Calculated properties

amorphous indium gallium zinc oxide with an atomic ratio of In:Ga:Zn = 2:2:1, 10 non-hydroxyl O atoms (those within 4 Å of the defect) at interstitial H (charge +1; as a hydroxyl; nearest metals Ga at 2.3 Å, Ga at 2.5 Å, Ga at 2.5 Å, In at 2.6 Å and Zn at 3.0 Å) / r2SCAN (remark: not checked against measurements; a learned potential made the glass; without the cell's charged background, about 0.2 eV higher per unit of positive charge) / average O 1s XPS binding-energy shift (initial-state approximation, referenced to the same atoms without the defect): 0.24 eV
cyclo[CH2CH2CH2CH2CHCH] adsorbed on W(110) / optB88-vdW//rev-vdW-DF2 (remark: the same calculation in rev-vdW-DF2 missed its lab check) / adsorption energy E<sub>ads</sub> (negative = bound): -1.68 eV / ΔE<sub>form</sub> (ref. CH<sub>4</sub>(g) and H<sub>2</sub>(g)): 3.53 eV